First-principles data

Calculations on PtBiSe (Pmn21) with PET-MAD-S 1.6 (machine-learned potential) (remark: without LO-TO splitting) yield a highest optical phonon frequency at Γ of 180 1/cm.

Calculations on hexagonal strontium nickelate (+2.4% biaxial strain in the (11-20) plane) with hybrid DFT (HSE06) yield a lattice strain perpendicular to the (11-20) planes of -1.160 %.

With hybrid DFT (HSE06), we obtain for BaMgCu2P2 (P-3m1, No. 164) (remark: doubtful: it includes the strain energy of another functional's geometry) a formation energy per atom of -0.70 eV/atom.

With DFT (r2SCAN), we obtain for TaMoSi2C4 (P3m1, No. 156) (at 4 GPa) a unit-cell edge length a of 3.130 angstrom, a unit-cell parameter c of 10.98 angstrom, a density of 6.796 g/cm3, a mean NN distance of 1.940 angstrom, a minimum first-shell coordination distance d_min of Mo of 2.011 angstrom and a maximum first-shell Mo–neighbour separation r_max of 2.115 angstrom.

Calculations on inverse perovskite Ca3SnO (+1.5% uniaxial strain along [111], other dimensions held) with MACE-MPA-0 (machine-learned potential) yield a strain energy of 2.086 meV/atom and a uniaxial stress (tension positive) of 1.903 GPa.

Calculations on Ru6Cu2IrCo6 (Cm, No. 8) (+0.8% uniaxial strain along [001]) with HISS (remark: not the ground state) yield a magnetic moment per atom of 1.47 Bohr magnetons per atom.

With DFT (PBEsol), we obtain for NbWMoCo5 (Amm2, No. 38) a lowest ω_opt(Γ) (< 0 if imaginary) of 93.12 1/cm.

With DFT (PBEsol), we obtain for Li3BiO4 (I-43m, No. 217) an atomic volume of 10.2 Å³/atom.

With HSE06+D3, we obtain for La4SiGeBr4 (P2/m, No. 10) (+1.2% shear strain between [100] and [010]) a calculated direct band gap of 0.710 eV, a strain energy of 0.387 meV/atom and a shearing stress of 0.299 GPa.

Calculations on NbMnFe (Imma, No. 74) (+2% uniaxial strain along [100], other dimensions held) with DFT (PBEsol) yield an average DOS within approximately ±0.2 eV of the Fermi level of 1.336 states/eV per atom, a strain energy of 6.287 meV/atom and a uniaxial stress (tension positive) of 8.081 GPa.

With DD-r²SCANH, we obtain for LiAgAlInS4 (I-4) (+2.25% shear strain between [001] and [100]) a calculated E_g of 3.65 eV.

With DFT (LDA), we obtain for Cs4Li2PBi (Amm2) an electron band mass of 0.17 m₀.

Calculations on Mn6S4SeTe (Cm, No. 8) (+1% uniaxial strain along [001]) with hybrid DFT (HSE06) (remark: not the ground state) yield a unit-cell edge length a of 21.49 angstrom, a unit-cell edge length b of 4.116 angstrom, a unit-cell parameter c of 7.225 angstrom, a density of 3.672 g/cm3, a mean NN distance of 2.493 angstrom and a minimum first-shell coordination distance d_min of Se of 2.579 angstrom.

Calculations on Co3N (tricobalt nitride) (P6322, No. 182) (spins ferromagnetic) with DFT (LDA) yield a magnetic moment per atom of 0.69 Bohr magnetons per atom.

Calculations on H8Zn3P2O12 (P21/c) with DFT (PBEsol) (remark: without LO-TO splitting) yield a highest optical phonon frequency at Γ of 3026 1/cm.

Calculations on MgCu2SiS4 (Pmn21) (-0.5% biaxial strain in the (001) plane) with hybrid DFT (HSE06) yield a calculated direct band gap of 3.127 eV. When unstrained MgCu2SiS4 (orthorhombic, Pmn21) is measured, the band gap is 3.2 eV.

Calculations on C4H6AuF6N2P (Pa-3, No. 205) (+2% uniaxial strain along [110]) with HLE16 (remark: doubtful: the cells may differ in a second way, such as a distortion that only some of them made, so their differences needn't come from the stated change) yield an electron band mass of 3.69 m₀.

With hybrid DFT (HSE06), we obtain for FeCo4Ni8 (C2/m, No. 12) (at 2 GPa) an average DOS within approximately ±0.4 eV of the Fermi level of 0.338 states/eV per atom, a DOS spin polarization near E_F of -39.64 % and a maximum local spin moment of 3.299 Bohr magnetons.

With MACE-MPA-0 (machine-learned potential), we obtain for RhCoNi2Pt2 (Cm, No. 8) an atomic volume of 13.4 Å³/atom.

With MACE-MPA-0 (machine-learned potential), we obtain for Li3AsSe4 (P-43m, No. 215) a lowest ω_opt(Γ) (< 0 if imaginary) of 64.95 1/cm.

With DFT (r2SCAN), we obtain for NbNi4 (R-3m, No. 166) a magnetic moment per atom of 0.52 Bohr magnetons per atom.

Calculations on TeAs2 (P-3m1) (+1.5% uniaxial strain along [1-100]) with SCAN+rVV10 yield an atomic volume of 24.2 Å³/atom.

With DFT (PBEsol), we obtain for GeSi8C (R3m) (-3% uniaxial strain along [11-20]) an average DOS within approximately ±0.2 eV of the Fermi level of 0.104 states/eV per atom, a strain energy of 7.022 meV/atom and a uniaxial stress (tension positive) of -4.256 GPa.

Calculations on NpOSe (P4/nmm, No. 129) (+2.4% uniaxial strain along [100], other dimensions held) with hybrid DFT (HSE06) (remark: doubtful: the cells may be in different spin or electronic states, so their differences needn't come from the stated change) yield a maximum local spin moment of 3.104 Bohr magnetons.